AuBaCuO₄(101̄) surface (space group No. 12) was studied in r2SCAN+rVV10, where its surface energy equals 0.5 J m-2. Within HSE, CeHfO₆Ta (space group No. 149) (remark: the magnetic order is undecided) is found to have a net magnetization of 0.1 μ_B/atom.